First-principles data

When zinc at a substitutional site paired with interstitial oxygen (Zn_Si–O_i) in silicon (Si) (charge -1, spin 1/2, about Cs symmetry, nucleus: Si with 4 Si at 2.36 to 2.37 Å, 5.56 Å from the atom with the most spin) is calculated with DD-PBE0 on HSE06 geometries, the net spin on the atom (in its Voronoi cell) is 0.057 electrons.

We ran PBEsol on HSE06 geometries on aluminum on the silicon site paired with interstitial hydrogen (Al_Si–H_i) in β-silicon nitride (charge -1, spin 1/2, about Cs symmetry, nucleus: Si with 4 N at 1.70 to 1.75 Å, 3.0 Å from the atom with the most spin, mean of 2 alike) (remark: this charge is never the stable one) and found that its net spin on the atom (in its Voronoi cell) is 0.002 electrons.

When a silicon antisite on the carbon site paired with a vacancy on the carbon sublattice (SiC–VC) in 4H-silicon carbide (4H polytype, charge +1, spin 1/2, on the quasi-cubic site of C and the quasi-cubic site of C, about C1 symmetry, nucleus: Si with 3 C at 1.84 to 1.88 Å, with the most spin) is calculated with HSE06, the net spin on the atom (in its Voronoi cell) is 0.217 electrons, the net s spin on the atom (in its PAW sphere) is 0.015 electrons, the net p spin on the atom (in its PAW sphere) is 0.070 electrons and the net d spin on the atom (in its PAW sphere) is 0.006 electrons.

When aluminum on the hafnium site paired with interstitial hydrogen (Al_Hf–H_i) in monoclinic hafnium oxide (#14) (charge +1, spin 1/2, about C1 symmetry, nucleus: Hf with 7 O at 2.01 to 2.29 Å, 2.13 Å from the atom with the most spin) is calculated with PBEsol on HSE06 geometries (remark: a lower, rearranged state exists), the net spin on the atom (in its Voronoi cell) is -0.009 electrons.

When germanium on the silicon site (GeSi) in quartz (silica) (#154) (charge -1, spin 1/2, about C1 symmetry, nucleus: Si with 4 O at 1.58 to 1.63 Å, 3.22 Å from the atom with the most spin) is calculated with r2SCAN on HSE06 geometries (remark: a lower, rearranged state exists), the net spin on the atom (in its Voronoi cell) is 0.005 electrons.